The (100) surface plane of LaPt3Sb in I4mm (d_slab = 6.2 Å) was studied in HSE06, where its computed bandgap equals 0.00 eV.

Within r2SCAN, the (11-20) surface plane of SrAgCu in P-6m2 (d_slab = 6.7 Å) is found to have a surface energy of 0.81 J m⁻².

The point defect Se_I (next to 2 Ga, 3 K and 1 Na) in K2NaGaI4 in P2/m (Se doping level: 12.5%) was studied in r2SCAN, where its unit-cell edge length a equals 8.251 Å, its length of lattice vector b equals 4.771 Å, its c-axis lattice parameter equals 8.280 Å, its average bond length at the dopant site (6 nearest neighbors) equals 3.177 Å and its relative change in volume per atom equals -3.277 %.

The point defect Bi_Ge in Y4SiGeS2 in I-4m2 (1 in every 4 substituted) was studied in r2SCAN, where its unit-cell edge length a equals 5.749 Å, its c-axis lattice parameter equals 11.52 Å, its average bond length at the dopant site (6 nearest neighbors) equals 2.990 Å and its relative change in volume per atom equals 1.696 %.

Within PBEsol, the neutral point defect V_Sb (site 1 of 3) in Ba2PdCu3Sb4 in P-4m2 (30-atom supercell) is found to have a DOS near EF (about ±0.4 eV) of 0.395 states/eV per atom.

Within HSE06, InGaSb2 in Pmc21 is found to have a computed Eg (direct) of 0.362 eV and a direction-averaged hole mass mh (harmonic mean) of 0.063 m_0. As measured, Ga0.5In0.5Sb (alloy, F-43m) has a band gap of 0.43 eV and a hole mass of 0.37 m_e (polycrystal, 1.3e+20 carriers per cm³, 300 K, p-type, infrared reflectivity).

Within r2SCAN, Mg4SbAsN in Cmcm is found to have a DOS near EF (about ±0.4 eV) of 0.419 states/eV per atom and a formation energy referenced to the I4/mmm phases of Mg4Sb2N and Mg4As2N of 19.51 meV atom⁻¹.

Within r2SCAN, YZn12 in C2/m is found to have a DOS near EF (about ±0.4 eV) of 0.202 states/eV per atom.

Within rVV10, a sheet of CaTlI3 in P21/m (1 layer) is found to have a conduction band minimum below the vacuum level of 2.92 eV.

YRu4P2 in P42/mnm was studied in HSE06, where its DOS near EF (about ±0.4 eV) equals 0.537 states/eV per atom.

NaFeH3 in P63/mmc was studied in PBEsol, where its DOS near EF (about ±0.4 eV) equals 0.418 states/eV per atom, its electron spin polarization in an energy window around EF equals -54.84 % and its maximum local spin moment equals 1.552 Bohr magnetons.

Fe substituting for Ag in L12 Pt3Ag in Pm-3m (1 in 8) was studied in HSE06 (remark: doubtful), where its substitution energy E_sub equals -1.77 eV.